First-principles data

compound  space group  system  theory  remark  result
monoclinic ordered Ge$_{0.5}$Si$_{0.5}$O$_{2}$  #4  -  DFT-LDA  -  theoretical electronic band gap 4.02 eV
trigonal Ca$_{6}$Sb$_{3}$Br$_{2}$Cl  #157  -  PET-OMAD-S (machine-learned potential)  -  softest optical mode frequency at q = 0 (negative if unstable) 52.73 cm^-1
orthorhombic In$_{4}$SbBi$_{3}$  #51  Pmma order with 50% unlike pairs  PET-OMAD-S (machine-learned potential)  -  mean atomic volume 28.7 A^3/atom
NbHfO₄  P4̄m2  uniaxial strain ε = -1.2% along [110]  DFT (PBE)  -  avg. transverse strain ε$_{T}$ 0.345 %
rhombohedral In$_{2}$NAs  #160  -  DFT-LDA  without LO-TO splitting  highest optical phonon frequency at Γ 483 cm^-1
trigonal ordered Hg$_{0.5}$Zn$_{0.5}$Se  #156  -  DFT (PBEsol)  -  enthalpy of formation -0.40 eV atom⁻¹
ZrSnS$_{4}$  -  two-dimensional crystal  HSE03  -  ionisation energy 7.12 eV
hexagonal ZrSeTe  #187  -  MS2  doubtful: it includes the strain energy of another functional's geometry  enthalpy of formation -1.04 eV atom⁻¹
monoclinic MnCoSb$_{2}$As$_{2}$  #6  at 12 GPa  DFT (PBEsol)  -  theoretical electronic band gap 0.00 eV
orthorhombic AlB$_{2}$Sb$_{3}$  #36  at 16 GPa  DFT-LDA  -  density of states within about 0.4 eV of the Fermi energy 0.104 states/eV per atom
AlGaP2  P-4m2  -  SCAN  -  mean atomic volume 20.5 A^3/atom
Co2Ni2GeSi3  Pm  +3% biaxial strain in the (001) plane, other dimensions held  DFT (PBE)  -  average distance from each atom to its closest neighbor 2.324 Å; shortest Ni–neighbor distance in the first coordination shell 2.292 Å; largest Ni–ligand distance in the first coordination shell 2.864 Å